First-principles data

* TiMoC2 [R-3m, rhombohedral], neutral Ti antisite on the Mo site, 28-atom supercell, referenced to the pure elements: PBE energy of formation -1.8 eV
* AgInTe2 [R3m], neutral Ag-on-In antisite, 28-atom cell, from the pure elements: PET-OMAD-S (machine-learned potential) energy of formation 0.7 eV